Calculated properties

Within r²SCAN with independent particles and HSE06's gap, where absorption reaches 1 per μm, LaScSe3 [Pnma] (gap: HSE06, wavelength: 589, thickness: 500) is found to have a photon energy at which the absorption coefficient reaches 1 μm⁻¹ of 2.43 eV.
IrO$_{4}$V [P2$_{1}$] (gap: HSE06, wavelength: 589, thickness: 500) was studied in r²SCAN+rVV10 with independent particles and HSE06's gap, where absorption reaches 1 per μm (remark: by direct transitions alone, 0.07 eV above the indirect gap), where its photon energy at which the absorption coefficient reaches 1 μm⁻¹ equals 1.34 eV.
Within r²SCAN+rVV10 with independent particles and HSE06's gap, where absorption reaches 1 per μm, strontium indium sulfide (SrIn$_{2}$S$_{4}$) [Cmcm] (gap: HSE06, wavelength: 589, thickness: 500) (remark: by direct transitions alone, 0.24 eV above the indirect gap) is found to have a photon energy at which the absorption coefficient reaches 1 μm⁻¹ of 2.01 eV.
Within r²SCAN with independent particles and HSE06's gap, where absorption reaches 1 per μm, pyrite-type MgTe2 [Pa-3] (gap: HSE06, wavelength: 500, thickness: 500) (remark: 0.48 eV above the gap) is found to have a photon energy at which the absorption coefficient reaches 1 μm⁻¹ of 2.35 eV.
Within r²SCAN+U with independent particles and r²SCAN+U's gap, where absorption reaches 1 per μm, CrLi$_{2}$O$_{4}$V [C2/m] (gap: own, wavelength: 589, thickness: 500) (remark: by direct transitions alone, 0.35 eV above the indirect gap) is found to have a photon energy at which the absorption coefficient reaches 1 μm⁻¹ of 1.49 eV.
Within r²SCAN+rVV10 with independent particles and HSE06's gap, where absorption reaches 1 per μm, S$_{2}$SeZr [P2$_{1}$/m] (gap: HSE06, wavelength: 589, thickness: 500) (remark: by direct transitions alone, 0.50 eV above the indirect gap) is found to have a photon energy at which the absorption coefficient reaches 1 μm⁻¹ of 1.78 eV.
F$_{2}$FeO$_{6}$S$_{2}$ [C2] (gap: HSE06, wavelength: 589, thickness: 500) was studied in r²SCAN+U with independent particles and HSE06's gap, where absorption reaches 1 per μm, where its photon energy at which the absorption coefficient reaches 1 μm⁻¹ equals 5.81 eV.
Within r²SCAN+U with independent particles and r²SCAN+U's gap, where absorption reaches 1 per μm, sodium ferrite (NaFeO$_{2}$) [Fd-3m] (gap: own, wavelength: 589, thickness: 500) (remark: by direct transitions alone, 0.22 eV above the indirect gap) is found to have a photon energy at which the absorption coefficient reaches 1 μm⁻¹ of 2.19 eV.
Within r²SCAN+rVV10 with independent particles and HSE06's gap, where absorption reaches 1 per μm, AsCl$_{6}$Cs$_{2}$In [Fm-3m] (gap: HSE06, wavelength: 589, thickness: 500) is found to have a photon energy at which the absorption coefficient reaches 1 μm⁻¹ of 0.58 eV.
Within r²SCAN+rVV10 with independent particles and HSE06's gap, where absorption reaches 1 per μm, K2PdBr6 [Fm-3m] (gap: HSE06, wavelength: 589, thickness: 500) (remark: by direct transitions alone, 0.65 eV above the indirect gap) is found to have a photon energy at which the absorption coefficient reaches 1 μm⁻¹ of 1.84 eV.
RbAuCl3 [I4/mmm] (gap: HSE06, wavelength: 589, thickness: 500) was studied in r²SCAN+rVV10 with independent particles and HSE06's gap, where absorption reaches 1 per μm (remark: by direct transitions alone, 0.06 eV above the indirect gap), where its photon energy at which the absorption coefficient reaches 1 μm⁻¹ equals 0.77 eV.
AsKZn [P6$_{3}$/mmc] (gap: HSE06, wavelength: 800, thickness: 500) was studied in r²SCAN+rVV10 with independent particles and HSE06's gap, where absorption reaches 1 per μm, where its photon energy at which the absorption coefficient reaches 1 μm⁻¹ equals 1.26 eV.